rev-vdW-DF2 predicts that a 2D sheet of Mg₂CoBr₆ (P3̄1m, No. 162) (1 ML) has an electron effective mass of 2.25 m0.
DFT-HSE06 gives a neutral Ir vacancy in IrNiGe₂Si₂ (R3̄m, No. 166) (vs. pure elements, 24 atoms/cell) (remark: doubtful: it includes the strain energy of another functional's geometry) a defect formation enthalpy ΔHf of 2.18 eV.
r²SCAN+rVV10 gives C at the B position in Mg₂CrRh₅B₂ (P4/mbm, No. 127) (1 out of 8) (remark: not the ground state) a density of electronic states g(E) within roughly 0.4 eV on either side of the Fermi level of 0.457 states/eV per atom, a spin polarisation of the electronic states near the Fermi level of 39.98 %, a cell spin magnetic moment of 10.51 μB and a largest atomic spin magnetic moment of 2.840 μB.
DFT-HSE06 gives neutral antisite S on the P sublattice in CsVP₂S₇ (C2, No. 5) (33-atom simulation cell) an average outward breathing displacement of the defect's nearest neighbours of 0.116 Å and a greatest distance moved by any host atom of 0.492 Å.
r²SCAN+D3(BJ) gives ordered Ti₀.₅Hf₀.₅PtSe₄ (P2/m, No. 10) an average volume per atom of 22.9 A^3/atom.
DFT-r2SCAN predicts that a neutral Al vacancy (5-fold site) in LaGaAl₃ (I4mm, No. 107) (45-atom simulation cell) has an average outward breathing displacement of the defect's nearest neighbours of -0.178 Å and a greatest distance moved by any host atom of 0.186 Å.
DFT-r2SCAN predicts that ordered Zr₀.₇₅Ti₀.₂₅V₂N (I4mm, No. 107) has an E_form of -0.98 eV per atom.
SevenNet-l3i5 (machine-learned potential) gives Na6H2Cl3F (Cm) a G_Hill of 13.16 GPa, a VRH Young's modulus of 32.91 GPa, a frequency of the highest optical mode at Γ in the computed cell of 794.5 cm^-1, a formation energy referenced to the P3̄m1 phases of Na₃HF₂ and Na₃HCl₂ of 31.98 meV atom⁻¹, an isotropic Poisson ratio (VRH) of 0.250 and a longitudinal sound speed in the polycrystalline material of 4.506 km s⁻¹.